Simulation summary

MgAuCu2 (space group P4/mmm), neutral Mg-on-Au antisite defect (Mg_{Au}), 32-site supercell | DFT-r2SCAN | average outward movement of the atoms coordinating the defect site 0.027 angstrom | maximum atomic displacement in the host lattice 0.073 angstrom
NaFeGe2O6 (space group C2/c), (001) surface, 10.5 Å film | DFT-HSE06 (remark: not the ground state) | ionization potential (IP) 7.29 eV
Na2SrSnCl6 (space group R3), substitutional Zn on the Na site (Zn_{Na}) (site 1 of 2), 1 of 8 replaced | DFT-r2SCAN | substitution energy E_sub 3.88 eV
Cs2NaLuAt6 (space group Fm-3m) | DFT-r2SCAN | cell length a 12.52 angstrom
Ca2NbN3(001) slab (space group C2/c), 7.9 Å thin film | DFT-HSE06 | E_surf 1.37 J/m^2
LuH2Br (space group R-3m), free-standing 2D crystal, 2-layer stack | rev-vdW-DF2 | ionization potential (IP) 4.83 eV
Sc4Mo4B5C (space group P1) | DFT-r2SCAN | ΔEf -0.31 eV per atom
Pt5In(100) slab (space group C2/m), 9.2 Å thin film | r²SCAN+SOC | WF 5.31 eV